DFT results

r2SCAN run on Al diffusion along the (21-31) twin boundary in hcp Ru (remark: this method missed its lab check) finished: segregation energy from its most stable site in bulk Ru (negative if bound) = -0.59 eV